Calculated properties

Q: What does HSE06-D3//r2SCAN+rVV10 give for NH3 adsorbed on Ge(100)-(2×1), with one SH and one H on each dimer, and every SH on the same side of the row (coverage 0.78 per nm², intact) (remark: not checked against measurements)?
A: The Ead (negative values indicate attraction to the surface) is -0.42 eV.

Q: What does r2SCAN+rVV10 give for SiMe3(OMe) adsorbed on Si(100)-(2×1), with one H on each dimer atom (coverage 0.85 per nm², intact) (remark: not checked against measurements)?
A: The Ead (negative values indicate attraction to the surface) is -0.34 eV.

Task: estimate the RPBE on r2SCAN geometries result for vacancy-mediated Fe diffusion in titanium nitride [Fm3̄m] (on the N sublattice, in a pair with one N vacancy) (remark: the same calculation in r2SCAN missed its lab check).
Answer: diffusion activation energy at constant vacancy concentration 2.08 eV

Q: What does rev-vdW-DF2 give for the reaction MoH(CO)2* → MoH(CO)* + CO* on Mo(110) (remark: this method puts whole depositions too far uphill)?
A: The ΔrE for separately adsorbed species is 0.36 eV.

Task: estimate the r2SCAN+rVV10 result for wurtzite Al0.67Sc0.33N with Ga on 16.7% of the cation sites ((0001) film at -1% biaxial strain, one quasi-random Al24Sc16Ga8N48 cell) (remark: not checked against measurements).
Answer: √(C33^D/ρ) 8.48 km/s

Q: What does dielectric-dependent range-separated hybrid r2SCAN give for vanadium on S's site in free-standing monolayer 2H-MoS2?
A: The thermodynamically stable charge state with the Fermi level at mid-gap is 0.00 e, the stable charge state, max. is 1 e and the stable charge state, min. is -1 e.

Task: estimate the LAK on r2SCAN geometries result for an O atom (bonded to 2 Ga and 1 Zn; 2.78 Å from the defect) at an O vacancy holding one H (charge +1; as H on metal; the missing O was bonded to 2 Ga and 2 Zn; nearest metals Zn at 1.6 Å, Zn at 2.2 Å, Ga at 2.3 Å, Ga at 2.6 Å and Ga at 3.5 Å) in a-InGaZnO₄ (cooling rate 3 K/ps) (remark: such values missed their lab check; a learned potential made the glass).
Answer: NQCC C_Q for ¹⁷O 4.51 MHz

Task: estimate the HSE06 result for N on O's site next to a vacancy of O in α-Al2O3 [R-3c] (charge +2, spin 1/2, about C1 symmetry, nucleus: N with 4 Al at 1.86 to 2.21 Å, part of the defect and with the most spin).
Answer: ¹⁴N isotropic hyperfine coupling constant 22.1 MHz, ¹⁴N anisotropic hyperfine constant b (A∥ = a + 2b) 38.6 MHz, ¹⁴N NQCC 5.56 MHz, quadrupolar asymmetry parameter ηQ 0.33, net unpaired spin inside the atomic Voronoi polyhedron 0.820 electrons and s-orbital spin population in the atom's PAW sphere 0.019 electrons

Q: What does r2SCAN+rVV10 give for the etch step *TiI + *I → TiI2(g) (the Ti is an adatom, and takes I from the terrace) on Ti(0001) with 0.8×10¹⁴ I/cm² on its terrace (surface unit cell of 1.19 nm²) (remark: r2SCAN+rVV10's magnetism here may be an artefact; the saddle may be that of another motion)?
A: The zero-point-energy contribution to the activation barrier is -0.01 eV.

Task: estimate the rev-vdW-DF2 result for solid In2(dmap)2(Me)4 (molecular crystal in P21/c with Z = 4 in the primitive cell, ordered approximant of a disordered structure).
Answer: shortest intermolecular indium–carbon contact distance 4.11 Å

Task: estimate the CCSD(T)//PBE0-D3(BJ) result for the gas-phase reaction Mo2Cl10 → 2 MoCl5 (remark: not checked against measurements; a ground state's spin is unsure).
Answer: heat of dissociation at 298 K 63.7 kJ mol⁻¹

Q: What does scalar-relativistic MP2 give for a free pair of neutral calcium and palladium atoms (head-on impact, CM-frame energies, lowest electronic state obtained) (remark: not checked against measurements)?
A: The distance of closest approach at 1 eV is 1.741 Å, the distance of closest approach at 3 eV is 1.648 Å, the distance of closest approach at 10 eV is 1.481 Å, the distance of closest approach at 30 eV is 1.281 Å, the distance of closest approach at 100 eV is 1.029 Å and the distance of closest approach at 300 eV is 0.807 Å.